{"formula": "orthorhombic W2B2C", "sg": "#44", "xc": "DFT-PBEsol", "density of states within about 0.4 eV of the Fermi level [states/eV per atom]": 0.375}
{"formula": "C15 TaCr2", "case": "Ru(Cr), substitution level 1/16", "xc": "HSEsol", "density of states within about 0.4 eV of the Fermi level [states/eV per atom]": 0.698}
{"formula": "A15 Ta3Au", "sg": "#223", "case": "Mn(Au), substitution level 1/8", "xc": "r²SCAN+rVV10", "density of states within about 0.4 eV of the Fermi level [states/eV per atom]": 0.974}
{"formula": "trigonal La9Co2Sn3 intermetallic", "sg": "#164", "case": "neutral Va(La) (14-fold site), 28-site supercell", "xc": "DFT-PBEsol", "density of states within about 0.4 eV of the Fermi level [states/eV per atom]": 0.895}
{"formula": "rhombohedral Fe4Co3Ni9 intermetallic", "sg": "#166", "case": "Mo(Fe) (next to 3 Co and 9 Ni), 8.33% Mo doping", "xc": "DFT-PBEsol", "density of states within about 0.4 eV of the Fermi level [states/eV per atom]": 0.875, "spin polarisation near the Fermi level [%]": -42.12, "net spin moment of the cell [μB]": 58.69, "largest spin moment on one atom [μB]": 2.884}
{"formula": "A-site-ordered perovskite YV4Cu3O12", "xc": "DFT-PBEsol", "density of states within about 0.4 eV of the Fermi level [states/eV per atom]": 0.380, "largest spin moment on one atom [μB]": 0.000}
{"formula": "hexagonal Ni6InSn intermetallic", "sg": "#187", "case": "neutral B(i), 24-site supercell", "xc": "DFT-PBEsol", "density of states within about 0.4 eV of the Fermi level [states/eV per atom]": 0.740}
{"formula": "hexagonal Pd2Ge", "sg": "P-62m", "xc": "TM", "density of states within about 0.4 eV of the Fermi level [states/eV per atom]": 0.243}
{"formula": "Zr4SeS3", "sg": "I4mm", "xc": "SOGGA", "density of states within about 0.4 eV of the Fermi level [states/eV per atom]": 0.595}
{"formula": "B11 TiAg", "sg": "#129", "case": "Sn(Ti), substitution level 1/16", "xc": "DFT-HSE06", "density of states within about 0.4 eV of the Fermi level [states/eV per atom]": 0.324}
{"formula": "cubic Hf2Pd intermetallic", "sg": "#227", "xc": "TM", "density of states within about 0.4 eV of the Fermi level [states/eV per atom]": 1.016}
{"formula": "orthorhombic Ta3Ir5 intermetallic", "sg": "#55", "xc": "DFT-r2SCAN", "density of states within about 0.4 eV of the Fermi level [states/eV per atom]": 0.631}
{"formula": "Sc4CS3", "sg": "I4/mmm", "case": "Se substituting for S (site 2 of 2), 1 in 12", "xc": "DFT-r2SCAN", "density of states within about 0.4 eV of the Fermi level [states/eV per atom]": 0.351}
{"formula": "Nb3Ir", "sg": "Pm-3n", "case": "Lu substituting for Nb, 4.17% Lu", "xc": "DFT-r2SCAN", "density of states within about 0.4 eV of the Fermi level [states/eV per atom]": 0.646}
{"formula": "β-ZrSi", "case": "Ge(Si), substitution level 1/12", "xc": "optB88-vdW", "density of states within about 0.4 eV of the Fermi level [states/eV per atom]": 0.352}
{"formula": "hexagonal LaRh2Zn3 intermetallic", "sg": "#191", "case": "Fe(Rh), substitution level 1/12", "xc": "DFT-r2SCAN", "density of states within about 0.4 eV of the Fermi level [states/eV per atom]": 0.514, "spin polarisation near the Fermi level [%]": -3.98, "net spin moment of the cell [μB]": 3.429, "largest spin moment on one atom [μB]": 3.053}
{"formula": "trigonal strontium iron cobalt oxide Sr3Fe2CoO9", "sg": "#164", "case": "K(Sr) (site 2 of 2), substitution level 1/9", "xc": "r²SCAN+rVV10", "remark": "doubtful: the cells may differ in a second way, such as a distortion that only some of them made, so their differences needn't come from the stated change", "density of states within about 0.4 eV of the Fermi level [states/eV per atom]": 0.234, "spin polarisation near the Fermi level [%]": -29.04, "net spin moment of the cell [μB]": 30.68, "largest spin moment on one atom [μB]": 3.086}
{"formula": "Sc3In5", "sg": "Cmmm", "case": "neutral In vacancy (site 3 of 3), 32-atom cell", "xc": "DFT-r2SCAN", "density of states within about 0.4 eV of the Fermi level [states/eV per atom]": 0.611}
{"formula": "Sn2TiS4Te2", "sg": "C2/m", "xc": "rVV10", "density of states within about 0.4 eV of the Fermi level [states/eV per atom]": 0.310, "shear modulus (Hill average) [GPa]": 15.64, "Young's modulus (Hill average) [GPa]": 39.71, "highest zone-centre vibration of the computed cell [cm⁻¹]": 309.3, "Poisson's ratio (Hill average)": 0.269}
{"formula": "cubic ScTiIrNi intermetallic", "sg": "#216", "xc": "r²SCAN+rVV10", "density of states within about 0.4 eV of the Fermi level [states/eV per atom]": 0.822}
{"formula": "Hf2Mo3Cr", "sg": "R-3m", "case": "Fe substituting for Cr, 1 in 4", "xc": "DFT (LDA)", "density of states within about 0.4 eV of the Fermi level [states/eV per atom]": 0.736, "net spin moment of the cell [μB]": 0.005, "largest spin moment on one atom [μB]": 0.006}
{"formula": "orthorhombic cobalt nickel silicide CoNiSi", "sg": "#62", "xc": "DFT (LDA)", "density of states within about 0.4 eV of the Fermi level [states/eV per atom]": 0.785}
{"formula": "tau-MnAl", "sg": "#123", "case": "As(Al), substitution level 1/16", "xc": "r²SCAN+rVV10", "density of states within about 0.4 eV of the Fermi level [states/eV per atom]": 0.497, "spin polarisation near the Fermi level [%]": -33.64, "largest spin moment on one atom [μB]": 2.845}
{"formula": "L12 CrPt3", "case": "Ge(Cr), substitution level 1/8", "xc": "DFT-r2SCAN", "density of states within about 0.4 eV of the Fermi level [states/eV per atom]": 1.056, "spin polarisation near the Fermi level [%]": 48.01, "net spin moment of the cell [μB]": 21.98, "largest spin moment on one atom [μB]": 3.225}
{"formula": "tetragonal Ca2IrSn8 intermetallic", "sg": "#123", "xc": "mBEEF", "density of states within about 0.4 eV of the Fermi level [states/eV per atom]": 0.380}
{"formula": "cubic Ca3LaAu4 intermetallic", "sg": "#229", "case": "neutral Va(Au), 32-site supercell", "xc": "DFT-r2SCAN", "density of states within about 0.4 eV of the Fermi level [states/eV per atom]": 0.654}
{"formula": "Cs2Mo3As3", "sg": "P-6m2", "case": "Al substituting for As (site 2 of 2), 1 in 12", "xc": "DFT-PBEsol", "density of states within about 0.4 eV of the Fermi level [states/eV per atom]": 0.567}
{"formula": "TaNbW2", "sg": "Fm-3m", "case": "neutral W-on-Ta antisite, 32-atom cell", "xc": "DFT-PBEsol", "density of states within about 0.4 eV of the Fermi level [states/eV per atom]": 0.681}
{"formula": "trigonal iron telluride Fe2Te", "sg": "#164", "xc": "r²SCAN+D3(BJ)", "density of states within about 0.4 eV of the Fermi level [states/eV per atom]": 0.491, "spin polarisation near the Fermi level [%]": -31.24, "largest spin moment on one atom [μB]": 2.969}
{"formula": "monoclinic Y5Ir3 intermetallic", "sg": "#9", "case": "Lu(Y) (5-fold site), substitution level 1/20", "xc": "SOGGA11", "density of states within about 0.4 eV of the Fermi level [states/eV per atom]": 0.699}
{"formula": "orthorhombic strontium gold gallium antimonide Sr2Au3Ga4Sb", "sg": "#21", "xc": "MS0", "density of states within about 0.4 eV of the Fermi level [states/eV per atom]": 0.360}
{"formula": "rhombohedral Ca4In3 intermetallic", "sg": "#148", "xc": "HISS", "density of states within about 0.4 eV of the Fermi level [states/eV per atom]": 0.379}